Within r2SCAN, a Ga atom (bonded to 4 O; 3.54 Å from the defect) at an O vacancy (charge +2; the missing O was bonded to 1 Ga and 3 Zn; nearest metals Zn at 2.1 Å, Zn at 2.6 Å, Zn at 2.7 Å, Ga at 2.9 Å and In at 3.5 Å) in amorphous-phase InGaZnO4 (remark: not checked against measurements; a learned potential made the glass; without the cell's charged background, about 0.2 eV higher per unit of positive charge; with the core hole its sign may differ) is found to have an initial-state Ga 1s binding-energy shift (relative to its element's mean in the defect-free film) of 0.08 eV and an initial-state Ga 1s binding-energy shift (relative to the same atom without the defect) of -0.13 eV.
Within DD-PBE0 on HSE06 geometries, B on Si's site next to N on O's site in alpha-quartz SiO2 (space group P3221) (charge +1, spin 1/2, about C1 symmetry, nucleus: Si with 3 O at 1.59 to 1.60 Å and 1 N at 1.89 Å, 1.89 Å from the atom with the most spin) (remark: the isotropic part lacks core polarization) is found to have an isotropic ²⁹Si hyperfine coupling a of 29.0 MHz and an axial ²⁹Si hyperfine coupling b (A∥ = a + 2b) of 0.89 MHz.